Simulation summary

TaSe2 (R-3m), -2.25% uniaxial strain along [11-20], other dimensions held by rSCAN → near-Fermi-level density of states (DOS, window half-width ≈ 0.2 eV) 0.504 states/eV per atom, Fermi velocity averaged over the Fermi surface 5.319 10⁵ m/s
cubic Mg-Y-Pd-Rh compound MgYPdRh (F-43m) by WC (remark: doubtful: the average over energy may be far from the value at the Fermi level itself, and can even change the other way) → near-Fermi-level density of states (DOS, window half-width ≈ 0.2 eV) 0.480 states/eV per atom
WC-type ZrSe (P-6m2) by r2SCAN+SOC → near-Fermi-level density of states (DOS, window half-width ≈ 0.2 eV) 0.092 states/eV per atom
cubic Hf-V-W compound HfV4W (F-43m), using the TiV4W cell parameters by LDA → near-Fermi-level density of states (DOS, window half-width ≈ 0.2 eV) 1.437 states/eV per atom
rhombohedral Sb, (11-20) in-plane biaxial strain of +1%, no out-of-plane cell relaxation by LDA (remark: doubtful: the k-mesh, or the interpolation on it, may be too coarse) → near-Fermi-level density of states (DOS, window half-width ≈ 0.2 eV) 0.075 states/eV per atom
TaWMo4 (Cmmm) by vdW-DF2 → near-Fermi-level density of states (DOS, window half-width ≈ 0.2 eV) 0.515 states/eV per atom
orthorhombic Sr-Cu-In compound Sr2Cu2In (Immm) by BEEF-vdW → near-Fermi-level density of states (DOS, window half-width ≈ 0.2 eV) 0.529 states/eV per atom
rhombohedral Ru-Ir compound RuIr4 (R-3m) by PBEsol+SOC → near-Fermi-level density of states (DOS, window half-width ≈ 0.2 eV) 0.928 states/eV per atom
tetragonal Ru-Cu compound RuCu (P4/nmm) by HSE06 → near-Fermi-level density of states (DOS, window half-width ≈ 0.2 eV) 0.644 states/eV per atom, Fermi velocity averaged over the Fermi surface 5.263 10⁵ m/s
hexagonal calcium copper aluminum silicide (Ca3CuAl3Si2) (P-62m) by PBEsol → near-Fermi-level density of states (DOS, window half-width ≈ 0.2 eV) 0.261 states/eV per atom, arithmetic mean of the Voigt and Reuss shear moduli 56.30 GPa, isotropic Young's modulus in the Voigt–Reuss–Hill (VRH) scheme 132.6 GPa, elastic stiffness c11 131.6 GPa, elastic stiffness c12 35.89 GPa, elastic stiffness c13 35.44 GPa
tetragonal Au-Cu compound Au3Cu (I4/mmm), (100)-plane biaxial strain: +2.4% by PBEsol → near-Fermi-level density of states (DOS, window half-width ≈ 0.2 eV) 0.269 states/eV per atom, Fermi velocity averaged over the Fermi surface 11.26 10⁵ m/s, E_strained − E_unstrained 1.422 meV atom⁻¹, average in-plane normal stress (+ tensile, − compressive) 0.814 GPa
trigonal lead phosphide (PbP) (P-3m1) by r2SCAN+D3(BJ) → near-Fermi-level density of states (DOS, window half-width ≈ 0.2 eV) 0.527 states/eV per atom, Fermi velocity averaged over the Fermi surface 7.764 10⁵ m/s